crystal, system, method, remark, result
"Si3N4(10-10) (β phase, NH2: 4.5 nm⁻², NH: 4.5 nm⁻²)", "N atom (in C6H18HfN3; bonded to 2 C and Hf; one of 3 alike) of the adsorbed product of the step N-H* + Hf(NMe2)4 → N-Hf(NMe2)3* + HNMe2, at a coverage of 0.76/nm²", r²SCAN ΔSCF on r²SCAN+rVV10 geometries, "its lab check passed, but had no case like this; the product may have lower forms", "N 1s binding energy (referenced to the vacuum level of the adsorbate-free surface, calibrated to one measured line) 401.55 eV; binding energy offset of the nitrogen 1s photoemission peak from the substrate's own peak 0.20 eV; initial-state contribution to the substrate-referenced nitrogen 1s binding-energy shift 0.00 eV; final-state relaxation term in BE(N 1s) − BE(substrate N 1s) 0.20 eV"
α-alumina, "Ru(Al) defect, total magnetic moment 3 μB for q = +2 and 2 μB for q = +1", HISS, such values missed their lab check, full width at half maximum of the emission band at 0 K for electron capture at charge +2 0.74 eV
"wurtzite AlN alloyed with Zn and Zr at 16.7% and 16.7% of the cation sites, respectively", "(0001) layer biaxially strained by -3%, one quasi-random Al32Zn8Zr8N48 structure, one polar domain", GGA-PBEsol, the same calculation in r2SCAN+rVV10 missed its lab check, "out-of-plane d33,f of a substrate-clamped film 4.76 pm/V"
amorphous SiO2 with an amorphous HfO2 overlayer, Si atom (bonded to 4 O at 1.59 to 1.71 Å; 2.1 Å from the defect's centre; 1.6 Å into the amorphous SiO2 from the interface) at an O vacancy (charge +2; 0.3 Å into the amorphous HfO2 from the interface) in a stack, PBEsol ΔSCF on HSE06 geometries, atoms' shifts narrowly missed their lab check; one small model of the interface; includes a wider rearrangement of the stack; atoms move off their sites; the frozen core made Si's shifts 12% too large in test molecules, Si 2p core-level shift with respect to the mean binding energy in the interior of a-SiO2 without the defect 1.40 eV; initial-state contribution to the Si 2p core-level shift relative to the mean line position inside defect-free amorphous SiO2 1.58 eV; core-hole screening part of the silicon 2p XPS peak shift from the mean position inside the defect-free amorphous SiO2 layer -0.18 eV